First-principles data

When dissociation of adsorbed AlHCl2 into AlCl2* and H* on Al-terminated ZrAl3(110) (D0₂₃ structure) is calculated with rev-vdW-DF2 (remark: this method missed its lab check), the activation barrier relative to the adsorbed reactant is 0.30 eV and the saddle-point energy with respect to the gaseous reactant is -1.86 eV.